Simulation summary

According to HLE17, TaMoReSe6 (Cm) (remark: doubtful) has a CBM effective mass of 2.14 m_e.
At the hybrid DFT (HSE06) level, GeSe2 (I-42d) (+2.4% biaxial strain in the (001) plane, other dimensions held) (remark: doubtful) shows a CBM effective mass of 0.77 m_e.
At the GLLB-SC level, Hg3Cd5S7Se (P3m1) (at the lattice parameters of Hg3Zn5S7Se) shows a CBM effective mass of 0.12 m_e.
According to DFT (r2SCAN), RbKCdO2 (I4mm) (biaxially strained by -1.5% in the (001) plane) has a CBM effective mass of 0.72 m_e.
According to hybrid DFT (HSE06), LaTaN2O (Fmmm) (remark: doubtful) has a CBM effective mass of 0.37 m_e.
According to MVS, Ga3Al5PAs7 (R3m) (at a pressure of 1.5 GPa) has a CBM effective mass of 0.34 m_e.
According to r2SCAN+D3(BJ), C4H3P3 (Pc) has a CBM effective mass of 0.88 m_e.
According to optB88-vdW, TiSSe (I2_12_12_1) has a CBM effective mass of 1.27 m_e.
According to r2SCAN+D3(BJ)-ATM, Sc3Ga2Al2N7 (R3m) (uniaxial [11-20] strain of +2.4%) (remark: doubtful) has a CBM effective mass of 0.46 m_e.
According to rVV10, C6H10Br2HgN2S4 (P-1) (at a pressure of 6 GPa) has a CBM effective mass of 1.49 m_e.
At the rVV10 level, Ne (Fm-3m) (at a pressure of 4 GPa) shows a CBM effective mass of 0.71 m_e. In the lab, Ne (solid, Fm-3m) at ambient pressure shows an electron mass of 0.5 m_e (from Wannier series of Xe impurity, impurity exciton spectra).
According to AM05, BeCd3S4 (I-42m) (uniaxially strained by +2% along [110], zero transverse strain) has a CBM effective mass of 0.18 m_e.